RPBE//rev-vdW-DF2 gives SiCl2OH adsorbed on Si-terminated hexagonal MoSi2(10-11) (remark: the same calculation in rev-vdW-DF2 missed its lab check) a formation energy (against H2O(g), SiH4(g), HCl(g) and H2(g)) of -2.32 eV.